DFT results

compound  space group  case  method  remark  result
gas-phase dissociative electron attachment e⁻ + C2F5CH=CH2 → C2F5⁻ + C2H3  -  parent molecule: 3,3,4,4,4-pentafluoro-1-butene  PBE0-D3(BJ)//ωB97X-D3(BJ)  not checked against measurements  thermodynamic energy threshold E$_{thr}$ at 0 K 2.72 eV
3C-SiC  F$\bar{4}$3m  Gd atom occupying a C lattice site (Gd$_{\mathrm{C}}$), 1×10²⁰ cm⁻³ defects in the +3 charge state, Gd displaced from the lattice site on relaxation, without phonon–carrier scattering  HSE06 (partly with r2SCAN force constants) + T-matrix and Boltzmann transport  the same calculation in r2SCAN missed its lab check on dopants that give free carriers; the defect's scattering is probably a little low; may not be converged in the phonon mesh; from a small supercell, whose images affect the defect strongly  lattice thermal conductivity at 300 K with a boundary scattering length of 20 nm 25.5 W/m·K; lattice thermal conductivity at 300 K with a boundary scattering length of 100 nm 46.8 W/m·K; lattice thermal conductivity at 300 K with a boundary scattering length of 1000 nm 62.5 W/m·K
isolated neutral B–Sn diatomic system  -  lowest-energy state found, with respect to the isolated atoms  scalar-relativistic ωB97M-V  not checked against measurements  interaction energy at a separation of 1.5 Å 4.171 eV; interaction energy at a separation of 1.6 Å 1.811 eV; interaction energy at a separation of 1.8 Å -1.044 eV; interaction energy at a separation of 2 Å -2.229 eV
gas-phase ion-pair formation e⁻ + AlMe2(SiH3) → AlMe2⁺ + SiH3⁻ + e⁻  -  -  PBE0-D3(BJ)//ωB97X-D3(BJ)  not checked against measurements  thermodynamic energy threshold E$_{thr}$ at 0 K 7.80 eV
gaseous Ga(Me)3  -  from the crystal with space group C2/c, 8 formula units per primitive cell  rev-vdW-DF2  -  total dipole moment 0.00 D; mean Ga-C bond length 1.975 Å
Be-doped rock-salt MgO (4 Be replacing Mg in 16 formula units)  -  single SQS, (001) film coherently strained to VN, space group P1  r2SCAN+rVV10  not checked against measurements  strain energy with respect to the stress-free structure 7.0 meV per formula unit; ⟨σ$_{∥}$⟩ (tension positive) -4.4 GPa; applied biaxial strain (positive for tension) -1.46 %
tetragonal (P42/nmc) Hf0.5Zr0.5O2 with Er on 6.25% of the cation sites and compensating vacancies on 1.56% of the O sites  -  clamped to the polar phase's (001) plane at 0% biaxial strain, in its own lowest orientation, one quasi-random Hf15Zr15Er2O63 cell  PBEsol  not checked against measurements; the tetragonal cell is distorted, and is tetragonal only on average  shortest pseudocubic lattice parameter 5.049 Å; intermediate axis length of the pseudocubic unit cell 5.086 Å; longest pseudocubic lattice constant 5.252 Å
intermediate in the aqueous cleavage of the Ge-O bond of Ge(OH)3-OSiH3 (a cluster model of SiGe's oxide) by HO2⁻ (keeping its O-O bond)  -  3 further explicit waters, etchant at 1 mol/L, associative path; at this point: adduct  B3LYP-D4/C-PCM  -  Ge–O(leaving group) distance 1.863 Å
Cl⁻ + SiCl(OH$_{2}$)⁺ ion-pair channel of gas-phase SiCl$_{2}$(OH$_{2}$) under electron impact  -  -  r2SCAN-D4//ωB97X-D3(BJ)  not checked against measurements  thermodynamic energy threshold E$_{thr}$ at 0 K 7.24 eV
β-Ga2O3  C2/m  Ti migration by the vacancy mechanism, path: the lowest for long-range travel along one line, on Ga's site, paired with a vacancy of Ga, charge -2  r2SCAN  not checked against measurements  barrier height for migration 2.51 eV; pressure derivative of the migration barrier, dE_m/dP 4.2 Å^3; slope of migration energy vs. tensile biaxial strain in the (001) plane 11 meV/%; strain derivative of the migration barrier for uniaxial stress along [100] (tensile strain positive) 77 meV/%
HF$_{2}$⁻-induced Si–N scission of Si(OSiH$_{3}$)(NH$_{2}$)$_{2}$-NHSiH$_{3}$ (SiON cluster model) in water  -  3 additional explicit water molecules, 1 M etchant, associative mechanism  ωB97M-V/C-PCM//B3LYP-D4  this method missed its lab check  reactant-complex free energy at 25 °C, referenced to the free reactants 46.4 kJ mol⁻¹; ΔG‡(TS1) vs. separated reactants (Si–F formation, 25 °C) 58.6 kJ mol⁻¹; ΔG(INT1, adduct) at 25 °C relative to separated reactants -18.9 kJ mol⁻¹; Gibbs energy ΔG of the 2nd intermediate (addition complex) relative to the infinitely separated reactants at 25 °C 63.2 kJ mol⁻¹; relative Gibbs energy of intermediate 3 (adduct, 25 °C, separated reactants = 0) 21.7 kJ mol⁻¹; ΔG(TS4) vs. separated reactants (Si–N cleavage, 25 °C) 38.1 kJ mol⁻¹
HfZrO4  Pc  interstitial Zn, an ordered alloy, in the lowest form on its migration path  HSE06  a rival form or path lies close; not checked against measurements  relaxation volume (charge state +2, electron reservoir at the VBM) 14.1 Å^3; relaxation volume for q = +2, E$_{F}$ at the CBM 17.6 Å^3
gaseous CH2=NH  -  name: methanimine  ωB97M-V//ωB97X-D3(BJ)  -  energy of the relaxed cation relative to the cation at the neutral geometry -0.75 eV
a-Al$_{2}$O$_{3}$ (7.2 OH/nm²) after the reaction O-H* + Ru(tmm)(CO)$_{3}$ → O-Ru(CO)$_{3}$(tmm·H)*  -  reaction Ru(CO)3(tmm·H)* + H2 → RuH(CO)3* + tmm·H2, at a gas pressure of 10 Pa, in a 1.11 nm² simulation cell  transition-state theory on optB88-vdW//r2SCAN+rVV10  not checked against measurements; one patch of a glass that a learned potential made; the precursor's own reaction is doubtful; the slab has a lower form  log10 of net reaction events per site per second at 150 °C, disregarding competing reactions -12.5; log10 of net reaction events per site per second at 250 °C, disregarding competing reactions -9.5; log10 of net reaction events per site per second at 350 °C, disregarding competing reactions -7.4; log10 of net reaction events per site per second at 450 °C, disregarding competing reactions -6.0
hydroxylated m-ZrO$_{2}$($\bar{1}$11) with 4.5 bridging OH/nm²  -  reaction O-[C3H9Si]* + Hf(NMe2)4 → O-Hf(NMe2)3* + [C3H9Si]NMe2 (Hf(NMe2)4 = tetrakis(dimethylamido)hafnium) at a full inhibitor layer of (dimethylamino)trimethylsilane (bound by SiMe3(NMe2) + H* → SiC3H9* + C2H7N; 3.0 per nm²), simulation cell cross-section 1.33 nm²  HSE06-D3(BJ)//r2SCAN+rVV10  not checked against measurements; from a constrained structure, not a true saddle  ΔE$_{TS}$ (vs. separated reactants) 3.39 eV; activation energy E$_{a}$ referenced to the adsorbed state 4.17 eV
aluminum-doped Ga$_{0.75}$Sc$_{0.25}$N, hexagonal BN-like polymorph with planarity enforced, 16.7% cation-site doping  -  0 GPa, Ga$_{28}$Sc$_{12}$Al$_{8}$N$_{48}$ quasirandom supercell, single configuration  r2SCAN+rVV10  -  a-axis length 3.411 Å; cell parameter c 4.491 Å